First-principles data

| Compound | Symmetry | Theory | Result |
|---|---|---|---|
| monoclinic KSrCuH4 | P2_1/m | r2SCAN | nearest neighbours (Cu–H) 1.60 Å; nearest neighbours (Sr–H) 2.52 Å; nearest neighbours (K–H) 2.82 Å |
| tetragonal V4Cr3Ir | P4/mmm | r2SCAN | volume 13 Å³/atom |